First-principles data

| Crystal | Space group | Functional | Result |
|---|---|---|---|
| GaSi<sub>6</sub>P | #160 | r²SCAN | net magnetic moment 0.00 μB per atom |
| LaSF | #194 | PBEsol, at the ground state's structure | estimated depth of Ce³⁺'s 5d level below the conduction band 0.30 eV |
| Cs2Sc6Se6S3 | P-31m | r2SCAN+rVV10 | volume 25.6 Å³ per atom |
| Ag32SbO16N15S8 | P1 | r²SCAN | shear modulus 15 GPa; Young's modulus 41 GPa |